First-principles data

PBEsol on r2SCAN geometries run on Sb_Ni substitutional defect in amorphous Ni50Zr50, unweighted average over sites (remark: the same calculation in r2SCAN missed its lab check; a learned potential made the glass; only 1 site gave a value; sites were chosen for an easy hop of the host's atom) finished: excess activation energy of vacancy-mediated hopping over Ni's own (hop barrier difference less vacancy binding) = 0.20 eV
r2SCAN meta-GGA run on Si on Ni's site in amorphous Ni50Ta50, mean over sites (remark: this method missed its lab check; a learned potential made the glass; only 2 sites gave a value; sites were chosen for an easy hop of the host's atom) finished: excess activation energy of vacancy-mediated hopping over Ni's own (hop barrier difference less vacancy binding) = 0.01 eV